With rev-vdW-DF2, we obtain for CH2CHCHC adsorbed on the Rh (211) facet a shortest adsorbate-to-substrate C–Rh bond distance of 1.99 Å, a longest C–C bond in the adsorbed species of 1.45 Å and a d(C–H) in the adsorbate of 1.10 Å.